Simulation summary

1. ScCo2Al (Pmma): r²SCAN+SOC μ_orb of Sc (spins ∥ b) -0.019 μB, μ_orb of Al (spins ∥ b) -0.002 μB, scandium orbital moment m_orb for S ∥ a -0.011 μB, aluminum orbital moment m_orb for S ∥ a -0.003 μB
2. Cu3AsSe2S2 (C2): GW (G₀W₀@HSE06) computed Eg 0.37 eV